Ag at the (11-22)[1-100] symmetric tilt grain boundary in hcp Ru, substituting for Ru, 4.23 solute atoms per nm² | LAK + Landauer transport (remark: the same calculation in r2SCAN missed its lab check on pure metals' clean boundaries; may not be converged) | ΔRA relative to the clean boundary: 0.219 fΩ m² | area-normalized resistance: 0.613 fΩ m² | R̄: 50.8 % | Landauer conductance per unit area: 0.8288 ×10¹⁵ S/m²
one In atom on free-standing monolayer h-BN with a single B vacancy, at 4% biaxial tension | HSE06+rVV10 on r²SCAN+rVV10 geometries (remark: not checked against measurements; leaving the opening costs more) | ΔE‡ for passage through the sheet, relative to the landing site: 0.17 eV
bromine-doped 2H-MoS2 (P63/mmc) at a doping level of 3.7×10²⁰ atoms/cm³ (1% S-site substitution), bulk layered crystal, periodic array of neutral dopants, at the undoped r2SCAN+rVV10 lattice, site symmetry m, no spin-orbit coupling | TASK on r²SCAN+rVV10 geometries (remark: not checked against measurements; another form is close in energy, and other methods may prefer it; other states lie between the host-like edges; the band edge that is followed isn't the host's outermost in this method) | calculated shift in bandgap energy from the undoped to the doped crystal (host-like band edges): -0.011 eV
Ge(110) surface with each top-layer Ge bonded to one H, after 1.5 O/nm² are adsorbed, 1.36 nm² cell | r²SCAN+rVV10 | ⟨q_Bader⟩ of added O with 1 Ge and 1 H neighbours: -1.22 e | avg. O–Ge bond length, added O coordinated by 1 Ge and 1 H atoms: 1.807 Å | mean r_O–H for added O bound to 1 Ge and 1 H: 0.971 Å
amorphous Ga2O3 (a-Ga2O3), O atom (bonded to 3 Ga; 3.63 Å from the defect) at interstitial H (charge -1; as a hydroxyl; nearest metals Ga at 2.4 Å, Ga at 2.6 Å, Ga at 2.8 Å, Ga at 2.8 Å and Ga at 2.9 Å) | DFT (r2SCAN) (remark: such values missed their lab check; a learned potential made the glass; metals trap two of the electrons) | electric quadrupole coupling constant C_Q of the O-17 nucleus: 5.62 MHz | asymmetry ηQ of the quadrupole coupling tensor: 0.83
hydroxylated cubic bixbyite In2O3(111) (3.4 bridging OH/nm²), surface O atom (bonded to 3 In, and to In of the adsorbate; 0.4 Å below the adsorbate-free surface's top heavy atom) beside the adsorbed product of the step O-InMe2* + O3 → O-InMe(CH2-OOOH)* (earlier: InMe3 binds at O-H and loses Me as CH4), coverage 0.56 per nm² | r²SCAN+rVV10 (remark: the product may have lower forms) | distance from O to its nearest bonded In neighbour: 2.18 Å | distance from O to its farthest bonded In neighbor: 2.28 Å | r(O_surf–In_ads): 2.12 Å
a-GaZnO (Ga:Zn = 5:1), O atom (bonded to 3 Ga at 1.83 to 2.05 Å), defect-free, quenched sample 3 | HSE06 on r²SCAN geometries (remark: such values missed their lab check; a learned potential made the glass) | electric quadrupole coupling constant C_Q of the O-17 nucleus: 4.64 MHz
molybdenum phosphide [#187], N_i center, under 1 bar of N2, if no compound forms | r²SCAN+rVV10 on rescaled r²SCAN geometries (remark: not checked against measurements) | log10 of the nitrogen solubility (atoms per host atom) at 100 °C: -38.1 | log10 of the nitrogen solubility (atoms per host atom) at 400 °C: -23.2 | log10 of the nitrogen solubility (atoms per host atom) at 800 °C: -16.3